Relaxed structures from a DFT study of anatase TiO2 with 1 Pb for Ti and 2 Ta for Ti in 16 formula units; lowest arrangement found, stress-free

They can include metastable forms, forms that only their symmetry keeps from distorting, and reference structures, such as a clean host or a free molecule. Many lattices were held, and may come from another functional. Learned potentials proposed many of the starting structures, and made any amorphous part.

A crystal, started in the anatase structure (PbTa2Ti13O32), loosely relaxed in PBEsol with the lattice free:
{"group": "C2", "cell": {"a": 10.717, "b": 10.721, "c": 10.166, "beta": 90.22}, "sites": [["O", "4c", 0.0007, 0.7476, 0.6968], ["O", "4c", 0.0036, 0.5006, 0.7932], ["O", "4c", 0.0061, 0.9983, 0.7629], ["O", "4c", 0.0068, 0.2521, 0.6955], ["O", "4c", 0.1203, 0.3717, 0.9421], ["O", "4c", 0.123, 0.6254, 0.455], ["O", "4c", 0.1231, 0.1242, 0.4672], ["O", "4c", 0.1234, 0.3792, 0.5427], ["O", "4c", 0.1243, 0.6165, 0.056], ["O", "4c", 0.1244, 0.8769, 0.5343], ["O", "4c", 0.1464, 0.1436, 0.0785], ["O", "4c", 0.1532, 0.8434, 0.9225], ["O", "4c", 0.2441, 0.2524, 0.2821], ["O", "4c", 0.2454, 0.7515, 0.2096], ["O", "4c", 0.246, 0.5028, 0.303], ["O", "4c", 0.2494, 0.4963, 0.6964], ["Pb", "2a", 0, 0.9847, 0], ["Ta", "4c", 0.1195, 0.1199, 0.2688], ["Ti", "2a", 0, 0.4969, 0], ["Ti", "2b", 0, 0.2605, 0.5], ["Ti", "2b", 0, 0.7537, 0.5], ["Ti", "4c", 0.1191, 0.624, 0.2574], ["Ti", "4c", 0.1254, 0.3782, 0.746], ["Ti", "4c", 0.1365, 0.8638, 0.7295], ["Ti", "4c", 0.2474, 0.5026, 0.4919], ["Ti", "4c", 0.2497, 0.2445, 0.9805]]}

A crystal, started in the anatase structure (PbTa2Ti13O32), loosely relaxed in PBEsol with the lattice free:
{"group": "Pm", "cell": {"a": 7.564, "b": 7.612, "c": 10.149, "beta": 90.32}, "sites": [["O", "1a", 0.0028, 0, 0.0326], ["O", "1a", 0.2487, 0, 0.2563], ["O", "1a", 0.2518, 0, 0.731], ["O", "1a", 0.4963, 0, 0.0333], ["O", "1a", 0.5449, 0, 0.4166], ["O", "1a", 0.7436, 0, 0.213], ["O", "1a", 0.7473, 0, 0.7089], ["O", "1a", 0.9417, 0, 0.4219], ["O", "1b", 0.0007, 0.5, 0.0448], ["O", "1b", 0.2477, 0.5, 0.7784], ["O", "1b", 0.2478, 0.5, 0.2896], ["O", "1b", 0.5033, 0.5, 0.4436], ["O", "1b", 0.5041, 0.5, 0.0442], ["O", "1b", 0.7483, 0.5, 0.2936], ["O", "1b", 0.7521, 0.5, 0.7077], ["O", "1b", 0.9941, 0.5, 0.4446], ["O", "2c", 0.2501, 0.2975, 0.5754], ["O", "2c", 0.2512, 0.2473, 0.9664], ["O", "2c", 0.4995, 0.2552, 0.1966], ["O", "2c", 0.5063, 0.2479, 0.8035], ["O", "2c", 0.7455, 0.2558, 0.5571], ["O", "2c", 0.7518, 0.2551, 0.9568], ["O", "2c", 0.9946, 0.2443, 0.8026], ["O", "2c", 0.9955, 0.2547, 0.1971], ["Pb", "1a", 0.2432, 0, 0.4867], ["Ta", "2c", 0.2502, 0.2523, 0.7692], ["Ti", "1a", 0.484, 0, 0.2308], ["Ti", "1a", 0.7431, 0, 0.5165], ["Ti", "1a", 0.9672, 0, 0.2299], ["Ti", "1b", 0.2486, 0.5, 0.4783], ["Ti", "1b", 0.5036, 0.5, 0.2425], ["Ti", "1b", 0.7484, 0.5, 0.5003], ["Ti", "1b", 0.9921, 0.5, 0.2421], ["Ti", "2c", 0.5097, 0.2502, 0.0073], ["Ti", "2c", 0.7502, 0.2538, 0.7539], ["Ti", "2c", 0.998, 0.2495, 0.0078]]}

A crystal, started in the anatase structure (32 O, 1 Pb, 2 Ta and 13 Ti atoms), loosely relaxed in PBEsol with the lattice free:
48
Lattice="7.5731 0.0015 -0.0393 0.0013 7.5948 -0.0141 -0.0474 -0.0199 10.1612" pbc="T T T"
Ti 3.771 0.011 -0.004
Ti 3.745 3.787 0.15
O 3.759 5.737 0.547
O 3.764 1.858 0.563
O 0.02 6.086 0.746
O 0.003 1.559 0.81
O 3.781 0.01 2.083
O 3.739 3.79 2.1
O 7.553 3.83 2.365
Ti 3.74 5.735 2.521
Ti 3.766 1.876 2.579
Ta 7.558 1.969 2.705
Ti 0.024 5.852 2.667
O 7.517 -0.004 2.814
O 5.627 5.681 3.031
O 1.925 1.892 3.093
O 5.612 1.926 3.076
O 1.919 5.711 3.051
O 3.782 1.836 4.639
O 3.764 5.679 4.602
O 0.007 5.65 4.707
O -0.017 1.887 4.758
Ta 5.679 5.649 5.045
Ti 5.643 1.843 5.128
Ti 1.904 5.631 5.081
Ti 1.938 1.831 5.155
O 5.692 3.749 5.411
O 1.843 3.77 5.412
O 1.911 7.557 5.512
O 5.663 7.566 5.499
O 1.843 5.705 7.048
O 1.857 1.826 7.071
O 5.61 1.817 7.07
O 5.622 5.706 7.065
O 3.721 3.765 7.251
Ti 1.731 3.778 7.42
Ti 5.405 3.749 7.457
Ti 1.873 7.55 7.524
Ti 5.579 7.572 7.587
O 7.535 3.767 7.673
O 3.731 7.547 8.048
O 7.532 7.557 7.995
O 2.204 3.777 9.304
O 5.232 3.767 9.376
O 1.887 0.009 9.597
O 5.599 0.008 9.576
Ti -0.023 -0.004 9.974
Pb 7.518 3.822 10.058

A crystal, started in the anatase structure (32 O, 1 Pb, 2 Ta and 13 Ti atoms), loosely relaxed in PBEsol with the lattice free:
48
Lattice="7.5837 -0.0058 0.0089 -0.0058 7.5856 0.0173 0.0108 0.0183 10.0353" pbc="T T T"
Ta 0.021 0.024 0.001
O 3.809 1.783 0.096
Ti 0.014 3.801 0.055
O 0.014 1.915 0.539
O 0.013 5.718 0.534
O 3.81 4.028 1.724
O 3.807 6.976 1.68
O 0.007 3.855 2.033
O 0.026 0.022 2.093
Pb 3.806 1.64 2.471
Ti 0.013 5.668 2.633
Ti 0.017 1.93 2.71
Ti 3.807 5.546 2.736
O 1.889 5.632 3.115
O 5.724 5.636 3.121
O 1.749 2.247 3.221
O 5.864 2.219 3.248
O 0.014 5.793 4.629
O 0.019 1.7 4.741
O 3.806 5.665 4.689
O 3.805 1.94 4.953
Ti 1.814 1.971 5.116
Ti 5.61 1.978 5.128
Ti 1.889 5.749 5.109
Ti 5.716 5.747 5.118
O 1.957 0.021 5.509
O 5.669 0.018 5.519
O 1.788 3.855 5.554
O 5.811 3.857 5.561
O 1.773 1.937 7.127
O 5.854 1.936 7.135
O 1.929 5.73 7.101
O 5.713 5.729 7.111
Ti 1.945 0.072 7.447
Ti 5.727 0.075 7.452
Ti 1.866 3.847 7.476
Ti 5.794 3.848 7.484
O 3.824 0.117 7.811
O 3.814 3.678 7.82
O 0.03 3.925 8.006
O 0.028 7.579 8.005
O 1.902 0.018 9.506
O 5.746 0.017 9.512
O 1.858 3.758 9.543
O 5.777 3.756 9.545
O 3.819 5.628 9.579
Ta 3.816 3.663 9.832
Ti 3.819 7.353 9.799

A crystal, started in the anatase structure (32 O, 1 Pb, 2 Ta and 13 Ti atoms), relaxed in PBEsol with the lattice free:
48
Lattice="7.5951 0.0002 0.0109 0.0001 7.5762 0.0188 0.0104 0.0249 10.1532" pbc="T T T"
Pb 3.708 7.534 0.085
Ti 7.572 7.576 0.225
O 7.553 1.921 0.589
O 7.553 5.653 0.585
O 3.801 2.247 0.834
O 3.803 5.252 0.794
O 0.054 3.789 2.092
O 0.06 7.573 2.161
O 3.834 0.01 2.445
Ti 3.823 1.779 2.724
Ti 0.062 1.908 2.681
Ti 0.066 5.673 2.696
Ti 3.824 5.451 2.755
O 3.845 3.759 2.909
O 1.898 1.895 3.091
O 5.767 1.896 3.094
O 1.902 5.672 3.098
O 5.764 5.675 3.103
O 0.036 1.957 4.631
O 0.038 5.7 4.639
O 3.828 1.886 4.744
O 3.829 5.725 4.768
Ti 5.723 1.967 5.004
Ti 5.722 5.712 5.012
Ti 1.955 1.934 5.082
Ti 1.96 5.743 5.093
O 1.934 0.034 5.414
O 5.703 0.034 5.407
O 1.91 3.821 5.53
O 5.753 3.825 5.524
O 1.907 1.954 7.067
O 5.697 1.971 7.066
O 1.917 5.684 7.079
O 5.687 5.67 7.083
O 7.598 0.025 7.308
Ti 1.753 0.033 7.405
Ta 5.636 0.034 7.433
Ti 1.906 3.82 7.477
Ti 5.708 3.821 7.506
O 3.769 0.035 7.758
O 3.807 3.808 8.02
O 7.6 3.829 8.076
O 1.476 0.033 9.382
O 6.032 0.033 9.371
O 1.87 3.787 9.59
O 5.73 3.786 9.578
Ti 3.797 3.772 9.993
Ta 7.599 3.811 10.165

A crystal, started in the anatase structure (32 O, 1 Pb, 2 Ta and 13 Ti atoms), relaxed in r2SCAN+rVV10 with the lattice free:
48
Lattice="7.6008 -0.0005 0.0207 -0.0006 7.5821 0.0153 0.0236 0.0202 10.1314" pbc="T T T"
Pb 3.681 7.521 0.088
Ti 7.555 0 0.213
O 7.545 1.923 0.593
O 7.546 5.655 0.583
O 3.811 2.229 0.828
O 3.816 5.243 0.794
O 0.074 3.792 2.089
O 0.067 7.578 2.154
O 3.861 7.585 2.47
Ti 3.843 1.77 2.72
Ti 0.077 1.909 2.673
Ti 3.841 5.443 2.75
Ti 0.079 5.675 2.687
O 3.857 3.754 2.914
O 1.913 1.888 3.08
O 5.784 1.901 3.091
O 1.917 5.679 3.084
O 5.78 5.669 3.099
O 0.047 1.959 4.622
O 0.048 5.705 4.629
O 3.842 1.881 4.745
O 3.843 5.729 4.764
Ti 5.739 1.969 5.003
Ti 5.737 5.72 5.009
Ti 1.97 1.936 5.072
Ti 1.976 5.752 5.081
O 1.942 0.034 5.401
O 5.712 0.034 5.402
O 1.926 3.825 5.515
O 5.768 3.829 5.516
O 1.904 1.956 7.057
O 5.717 1.971 7.063
O 1.928 5.691 7.07
O 5.69 5.678 7.08
O 7.6 0.016 7.296
Ti 1.747 0.036 7.393
Ta 5.637 0.036 7.429
Ti 1.916 3.825 7.46
Ti 5.722 3.827 7.495
O 3.773 0.046 7.733
O 3.819 3.805 8.001
O 7.617 3.841 8.061
O 1.468 0.036 9.362
O 6.021 0.032 9.367
O 1.881 3.778 9.577
O 5.745 3.776 9.564
Ti 3.812 3.756 9.975
Ta 7.614 3.808 10.15

A crystal, started in the anatase structure (32 O, 1 Pb, 2 Ta and 13 Ti atoms), relaxed in LDA with the lattice free:
48
Lattice="7.5313 0 0.0214 -0.0001 7.514 0.0166 0.0245 0.0219 10.0754" pbc="T T T"
Pb 3.663 7.464 0.094
Ti 7.499 0 0.22
O 7.481 1.902 0.599
O 7.481 5.609 0.594
O 3.768 2.219 0.832
O 3.77 5.203 0.794
O 0.065 3.758 2.076
O 0.074 7.512 2.147
O 3.815 7.509 2.451
Ti 3.8 1.768 2.71
Ti 0.068 1.892 2.658
Ti 3.802 5.415 2.738
Ti 0.071 5.627 2.672
O 3.83 3.72 2.89
O 1.892 1.878 3.068
O 5.727 1.876 3.072
O 1.896 5.622 3.074
O 5.725 5.628 3.08
O 0.042 1.939 4.598
O 0.044 5.655 4.605
O 3.803 1.87 4.714
O 3.804 5.677 4.734
Ti 1.939 1.916 5.043
Ti 5.679 1.948 4.974
Ti 5.678 5.664 4.981
Ti 1.945 5.691 5.052
O 1.924 0.034 5.376
O 5.662 0.035 5.369
O 1.896 3.791 5.484
O 5.715 3.794 5.483
O 1.901 1.938 7.016
O 5.656 1.957 7.014
O 1.917 5.639 7.028
O 5.639 5.623 7.029
O 7.543 0.021 7.27
Ti 1.772 0.033 7.352
Ta 5.611 0.034 7.387
Ti 1.902 3.789 7.421
Ti 5.67 3.791 7.452
O 3.738 0.038 7.715
O 3.786 3.776 7.956
O 7.547 3.803 8.019
O 1.47 0.032 9.306
O 5.979 0.031 9.322
O 1.868 3.748 9.512
O 5.689 3.747 9.506
Ti 3.776 3.732 9.916
Ta 7.545 3.777 10.097
